- In7Sn5 (Pmm2), Al substituting for Sn (next to 6 In and 6 Sn), 6.67% Al: GGA-PBEsol (remark: doubtful: it relaxed to a cell whose proportions differ from the given one's by over 8%) near-Fermi-level density of states (DOS, window half-width ≈ 0.4 eV) 0.463 states/eV per atom